Computed values

m-HfO₂ (110) slab in vacuum (P21/c, 8 cation layers), each surface carrying 3 added HCl per 38 Å² | r2SCAN+rVV10 (remark: the same calculation in HSE06 missed its lab check; some molecules are loosely bound and turn easily; sensitive to the arrangement of H; the k-mesh can miss a band edge) | bulk-referenced IP of the surface with the higher vacuum energy: 8.81 eV | IE from the bulk valence band edge (lower-E_vac face): 8.77 eV
unsupported 5-cation-layer Hf₀.₅Zr₀.₅O₂ (101) slab cleaved from the tetragonal P42/nmc phase, Miller indices referred to a 3.6 × 3.6 × 5.2 Å cell, alternating Hf and Zr planes, 3 HCl adsorbed per 45 Å² cell on each surface | r2SCAN+rVV10 (remark: the same calculation in HSE06 missed its lab check; it may have no barrier to the lower form; sensitive to the arrangement of H; only metastable; the k-mesh can miss a band edge) | bulk-referenced IP of the surface with the higher vacuum energy: 8.92 eV | IE from the bulk valence band edge (lower-E_vac face): 8.55 eV
m-ZrO₂ (010) slab in vacuum (P21/c, 6 cation layers), each surface carrying 2 added HCl per 27 Å² | HSE06 on r2SCAN+rVV10 geometries (remark: not checked against measurements; sensitive to the arrangement of H; the k-mesh can miss a band edge) | ionisation energy I (mean of top and bottom faces): 8.54 eV | mean electron affinity of the two faces: 4.03 eV | calculated band-gap energy (counting any surface states): 4.51 eV